* TaPd2Zn (P4/mmm): r²SCAN spectral width of the indefinite-permittivity range 0.00 eV, average interband ε₂ between 800 and 2500 nm 32